Simulation summary

r²SCAN gives Ag substituting for Cu in LaCu2Sb2Se2O4 (space group Fmmm) (1 in 6) (remark: doubtful: the average over energy may be far from the value at the Fermi level itself, and can even change the other way) a N(E) within ~0.4 eV of E$_F$ of 0.259 states/eV per atom.
MS-B86bl predicts that a gold dopant on a palladium site (site 2 of 2) in HfFePd$_6$ (space group P6$_3$/mmc, #194) (1 in 24) has a N(E) within ~0.4 eV of E$_F$ of 0.525 states/eV per atom, a degree of spin polarisation around E$_F$ of -24.51 %, a net spin magnetic moment per cell of 16.83 Bohr magnetons and a largest local spin magnetic moment μ$_{spin}$ of 3.539 Bohr magnetons.